Within DFT-r2SCAN, Au1 Rh1 Zr6 in Pm-3 is found to have a lightness (L*) of 86, a redness (a*) of -2, a b* of 5 and a C* (CIELAB color) of 5.
Within DFT-r2SCAN, Hf1 P2 Zr2 in P4/mbm is found to have a magnitude of e²qQ/h at the Zr site of 16.7 MHz, a highest nuclear quadrupole resonance frequency of zirconium of 4.97 MHz, a main component V_zz of the EFG tensor at P of 2.26 ×10²¹ V/m² and an EFG asymmetry parameter η at the P site of 0.14.
Mn1 O4 Ti1 in P2/c was studied in r2SCAN+U, where its elastic tensor component C44 equals 122 GPa, its elastic tensor component C55 equals 140 GPa, its elastic tensor component C66 equals 142 GPa, its elastic tensor component C15 equals 5.4 GPa, its elastic tensor component C25 equals -18.5 GPa and its elastic tensor component C35 equals -15.4 GPa.
Cl4 Co5 Mo4 Na2 O16 in P-1 was studied in r2SCAN+U, where its shortest Mo–O bond length equals 1.72 Å, its shortest Co–O bond length equals 2.02 Å, its shortest Na–O bond length equals 2.36 Å and its shortest Co–Cl bond length equals 2.43 Å.
Within DFT-r2SCAN, Cu5 Pd1 in C2/m is found to have a mean net atomic charge of Pd from Bader analysis of -0.41 e and a mean net atomic charge of Cu from Bader analysis of 0.08 e.
Ba1 Pt1 Si3 in I4mm was studied in DFT-r2SCAN, where its ⟨V_Bader⟩(Ba) equals 22.8 Å³, its ⟨V_Bader⟩(Pt) equals 24.8 Å³ and its ⟨V_Bader⟩(Si) equals 17.0 Å³.
U2NiSb4 in P-4m2 was studied in r2SCAN+rVV10, where its Fermi-level DOS including spin-orbit effects equals 0.51 per eV per atom.
YMo2Fe2 in I4/mmm was studied in DFT-r2SCAN, where its mean net atomic charge of Y from Bader analysis equals 1.67 e, its mean net atomic charge of Mo from Bader analysis equals 0.02 e and its mean net atomic charge of Fe from Bader analysis equals -0.86 e.
Al1 Fr3 H6 in Fm-3m was studied in r2SCAN shifted to the HSE06 gap, where its direct absorption onset at α = 10 μm⁻¹ equals 4.41 eV, its direct absorption coefficient at 589 nm equals 0.00 per μm and its ideal solar cell efficiency for a 0.5 μm thick absorber with direct absorption only equals 0.2 %.
Within DFT-HSE06, SrFe2As2 in I4/mmm is found to have a calculated smallest direct gap of 0.68 eV.
La4 S7 in I-42m was studied in DFT-r2SCAN (remark: metallic, and in good metals electrons carry most of the heat), where its ratio of bulk to shear moduli (K/G) equals 1.98, its longitudinal speed of sound equals 5.23 km s⁻¹, its transverse elastic wave velocity v_t equals 2.87 km s⁻¹, its mean acoustic wave velocity equals 3.20 km s⁻¹, its θ_D equals 328 K and its amorphous limit of the lattice thermal conductivity equals 0.72 W/mK.
Mn3 Si5 Tb2 in P4/mnc was studied in DFT-r2SCAN, where its shortest Mn–Si bond length equals 2.39 Å and its shortest Tb–Si bond length equals 2.80 Å.
Au3 Mg1 Pd4 in I4/mmm was studied in DFT-r2SCAN, where its shortest Mg–Pd bond length equals 2.78 Å and its shortest Pd–Au bond length equals 2.78 Å.
Within DFT-r2SCAN, Ga2 Mg1 Ni1 Pt4 in P4/mmm is found to have a 3d-projected electron count per Ni site in the occupied bands of 8.9, a mean energy of the filled nickel 3d states measured from the Fermi level of -1.34 eV, a 5d-projected electron count per Pt site in the occupied bands of 9.1, a mean energy of the filled platinum 5d states measured from the Fermi level of -3.78 eV, a 4s-projected electron count per Ga site in the occupied bands of 1.2 and a mean energy of the filled gallium 4s states measured from the Fermi level of -7.68 eV.
O12 Pb1 Pu3 Tl4 in Im-3m was studied in DFT-HSE06, where its calculated E_gap equals 2.02 eV.
Ag6 In2 Zn1 in P4_2/mnm was studied in DFT-r2SCAN, where its C_abs/V of a small sphere in water (400–700 nm) equals 17 μm²/μm³ and its C_abs/V of a small sphere in water (700–1350 nm) equals 2.1 μm²/μm³.